First-principles data

monoclinic RbNb(AsO$_{4}$)$_{2}$ in C2/m by r²SCAN -> E$_{f}$ -1.93 eV/atom
Ag2Cu2Cl7 in C2/m by r2SCAN+rVV10 -> E$_{f}$ -0.63 eV/atom
MgSnP2O7 in P-1 by r²SCAN -> E$_{f}$ -2.35 eV/atom
orthorhombic CsSr$_{2}$PuCl$_{8}$ (cesium strontium plutonium chloride) in Pmmm by r2SCAN+rVV10 -> E$_{f}$ -2.64 eV/atom
monoclinic C$_{14}$H$_{14}$INO in P2$_{1}$ by r2SCAN+rVV10 -> E$_{f}$ -0.08 eV/atom
tetragonal intermetallic Hf$_{5}$TaRu$_{4}$ in P4/mmm by r²SCAN -> E$_{f}$ -0.66 eV/atom
orthorhombic ZnMnScS$_{4}$ (zinc manganese scandium sulfide) in Imma by r²SCAN -> E$_{f}$ -1.35 eV/atom
orthorhombic intermetallic Au$_{2}$AgAl in Imm2 by r²SCAN -> E$_{f}$ -0.20 eV/atom
PaNF in R-3m by r²SCAN -> E$_{f}$ -2.85 eV/atom
La2MgVO6 in P21/c by r2SCAN+U -> E$_{f}$ -3.36 eV/atom
Sc3Au5 in P4/mmm by r²SCAN -> E$_{f}$ -0.86 eV/atom
hexagonal MgCuP (magnesium copper phosphide) in P$\bar{6}$2m by r²SCAN -> E$_{f}$ -0.50 eV/atom
tetragonal Y$_{2}$ZrN$_{3}$ (yttrium zirconium nitride) in I4/mmm by r²SCAN -> E$_{f}$ -1.94 eV/atom
Y6AgAl2 in Immm by r²SCAN -> E$_{f}$ -0.26 eV/atom
monoclinic intermetallic Nb$_{6}$CoRu$_{5}$ in C2/m by r²SCAN -> E$_{f}$ -0.22 eV/atom
Mg2ScNpN4 in P2/m by r²SCAN -> E$_{f}$ -1.45 eV/atom
RbNaFe2Br8 in C2/m by r2SCAN+U+rVV10 -> E$_{f}$ -1.06 eV/atom
monoclinic intermetallic Ti$_{2}$Rh$_{3}$Zn$_{2}$ in C2/m by r²SCAN -> E$_{f}$ -0.69 eV/atom
C15H16O5 in P-1 by r2SCAN+rVV10 -> E$_{f}$ -0.30 eV/atom
monoclinic intermetallic Y$_{3}$RuAg in C2/m by r²SCAN -> E$_{f}$ -0.31 eV/atom
monoclinic Hf$_{2}$Cr$_{4}$Ge$_{3}$C$_{3}$ in C2/c by r²SCAN -> E$_{f}$ -0.33 eV/atom
monoclinic Cu$_{2}$HgI$_{3}$Br in Cm by r2SCAN+rVV10 -> E$_{f}$ -0.28 eV/atom
hcp Al in P63/mmc by r²SCAN -> E$_{f}$ 0.04 eV/atom
monoclinic intermetallic Hf$_{2}$Ni$_{2}$Zn$_{3}$ in C2/m by r²SCAN -> E$_{f}$ -0.40 eV/atom